[r²SCAN] Ag₂RhV₂Se₆ in P1̄, No. 2: depth of the opposite-spin VBM below the overall VBM = 0.16 eV, energy of the other spin channel's band edge above the conduction band minimum = 0.53 eV
[vdW-DF3-opt2] Cu₂Sb in P4/nmm, No. 129: E_f = 0.03 eV per atom [experiment: formation enthalpy -12.6 kJ/mol, or -0.0435 eV/atom (γ)]